Calculated properties

| crystal | symmetry | case | functional | remark | result |
|---|---|---|---|---|---|
| Ga6In5AlO18 | P1 | - | PBEsol | - | calculated bandgap 1.98 eV |
| BSe | - | neutral B-on-Se antisite in a sheet, 36-atom cell | LAK | doubtful | work function 5.84 eV |
| Sn2AuCo3 (10-10) surface | P-3m1 | 14.9 Å thick film | r2SCAN | - | net magnetic moment μ 0.68 μB per atom |
| Ga4N3P (11-20) surface | R3m | 6.7 Å thick film | PBEsol | - | CBM depth below vacuum 4.28 eV |